First-principles data

## TiIrO$_4$ (I$\bar{4}$m2), (100) slab, 5.8 Å film
vdW-DF2 results
surface energy: 0.96 J/m²

## ZrSe$_3$ (zirconium triselenide) (P2$_1$/m)
PBE+D3(BJ) results
mean spacing of the layers: 9.270 Å

## Ga$_2$SeS (P3m1), two-dimensional crystal, 2 layers
SCAN results
remark: doubtful
ionization energy: 6.18 eV

## L12 Cu$_3$Au (Pm$\bar{3}$m), (111) slab, 11.0 Å film
WC results
work function: 4.99 eV

## ScInN2 (P4/mmm)
DFT (PBEsol) results
lattice constant a: 3.219 Å
lattice constant c: 4.603 Å
density: 6.540 g/cm³
mean distance to the nearest neighbour: 2.276 Å
shortest distance between two atoms: 2.276 Å

## Sr$_2$PdO$_3$ (Immm), (001) slab, 19.1 Å film
DFT (PBEsol) results
calculated band gap: 0.19 eV

## Ba$_2$GeSi (Amm2)
DFT (PBEsol) results
density of states within about 0.2 eV of the Fermi level: 0.348 states/eV per atom

## GaAlN$_2$ (Pmc2$_1$), (010) slab, 16.3 Å film
DFT (PBE) results
calculated smallest direct gap: 2.531 eV

## rocksalt rubidium bromide, (110) slab, 19.4 Å film
PBE+D3 results
electron affinity: 1.63 eV

## Cu3SnO4, sheet
DFT (PBEsol) results
remark: doubtful
work function: 4.80 eV

## MgZnTe2 (R3m), (11-20) surface, 8.8 Å film
DFT (PBEsol) results
surface energy: 0.32 J/m²

## SiC (P63/mmc), (10-10) surface, 9.9 Å film
WC results
remark: doubtful: it includes the strain energy of another functional's geometry
surface energy: 3.27 J/m²
experiment: SiC (phase not stated): mean surface energy 2.8 J/m² (ceramic)

## RuNiGe$_2$ (P2$_1$), (100) slab, 4.8 Å film
DFT-LDA results
calculated band gap: 0.00 eV

## 1T-tin diselenide, two-dimensional crystal, 3 layers
PBE+D3 results
ionization energy: 6.03 eV

## Sn$_2$Ge$_4$Se$_3$Te$_3$ (Cm), (010) slab, 6.3 Å film
DFT (PBEsol) results
surface energy: 0.41 J/m²

## CoNiAl$_2$ (P2$_1$), neutral antisite Al on the Ni sublattice (AlNi), 32-atom cell
r2SCAN meta-GGA results
mean outward shift of the defect site's first shell of neighbours: 0.034 Å
largest shift of a host atom: 0.137 Å

## SnSb2Te4, In substituting for Sn in a sheet, 1 in 4
DFT-LDA results
work function: 4.88 eV

## Ag$_3$Al$_4$ (C2/m)
MACE-MPA-0 (machine-learned potential) results
formation energy: -0.05 eV per atom

## ZrTiSi4 (F222)
MACE-MPA-0 (machine-learned potential) results
volume: 15.3 Å³ per atom

## PdNb$_2$Se$_6$, two-dimensional crystal
DFT (PBE) results
calculated band gap: 0.00 eV

## NbSnS$_4$, two-dimensional crystal
DFT (PBE) results
work function: 5.62 eV

## InSb (indium antimonide), (110) slab, 18.8 Å film
r2SCAN meta-GGA results
ionization energy: 4.72 eV
experiment: ionisation energy 4.84 eV (single crystal, (110) face, 1x1 surface)

## zincblende gallium bismuthide (F$\bar{4}$3m), neutral antisite Ga on the Bi sublattice (GaBi), 32-atom cell
DFT (PBE) results
remark: doubtful
density of states within about 0.4 eV of the Fermi level: 0.236 states/eV per atom

## SrPbF$_4$ (R$\bar{3}$m)
DFT (PBEsol) results
electron effective mass: 0.59 electron masses

## HfTaRe (Imma)
TPSS results
density of states within about 0.4 eV of the Fermi level: 0.482 states/eV per atom

## Cd$_3$SeTe$_2$ (Imm2), (010) slab, 20.2 Å film
DFT (PBEsol) results
surface energy: 0.27 J/m²

## Al₂GaInO₆ (R3), point defect Sc_{Ga}, 1 in 4
DFT (PBE) results
lattice constant a: 5.097 Å
lattice constant c: 13.60 Å
mean distance from the doped site to its 6 nearest neighbours: 2.099 Å
change in volume per atom: 1.240 %

## FeNiB$_2$ (Pmn2$_1$), (100) slab, 4.6 Å film
PET-MAD-S 1.6 (machine-learned potential) results
surface energy: 3.01 J/m²

## NbMoAs$_4$ (C2/m), (100) slab, 16.8 Å film
DFT (PBE) results
mean distance to the nearest neighbour: 2.714 Å
distance between the film's outermost nuclei: 15.65 Å
shortest distance between two atoms: 2.630 Å

## Mg$_2$ZnO$_3$ (P2$_1$/m), neutral O vacancy (VO) (next to 4 Mg and 2 Zn), 24-atom cell, from the pure elements
MACE-MPA-0 (machine-learned potential) results
formation energy: 6.04 eV

## Si$_3$As$_3$N (P6$_3$/m), (0001) slab, 5.7 Å film
r2SCAN meta-GGA results
mean distance to the nearest neighbour: 2.061 Å
distance between the film's outermost nuclei: 4.332 Å
shortest distance between two atoms: 1.743 Å

## Ga$_2$TeSe (P$\bar{6}$m2)
PET-OMat-S+D3(BJ) (machine-learned potential) results
bulk modulus: 30 GPa